When a (010)-oriented surface of W2Ta3C5 in Immm, #71 (8.8 Å film) is calculated with r²SCAN, the work function is 3.85 eV.
We ran GGA-PBEsol on a neutral O vacancy in Sc2Ti2Sn2O in I4/mmm (35-atom cell) and found that its density of states within about 0.4 eV of the Fermi energy is 0.895 states/eV per atom.